HISS predicts that interstitial W in monoclinic HfO2 (space group P21/c) (net spin 1 μB at charge -3 and 0 μB at charge -4) (remark: one charge is never the lowest (negative U); the host also self-traps holes; such values missed their lab check) has a photon energy of vertical emission on hole capture at charge -4, if radiative of 5.23 eV.